Simulation summary

Ru (0001), bare, dicarbonyl(cyclopentadienyl)(ethyl)ruthenium adsorbed on a full inhibitor layer of aniline (bound by aniline → C6H6N* + ½ H2; 1.9 per nm²), less one molecule per cell,, 1.57 nm² cell by transition-state theory on optB88-vdW//r²SCAN+rVV10 (remark: not checked against measurements; with estimated vibrations) -> Arrhenius activation energy of molecular desorption at 250 °C 2.69 eV, log10(k$_{des}$/s⁻¹) for molecular desorption at 150 °C -12.2, log10(k$_{des}$/s⁻¹) for molecular desorption at 250 °C -6.0, log10(k$_{des}$/s⁻¹) for molecular desorption at 350 °C -1.9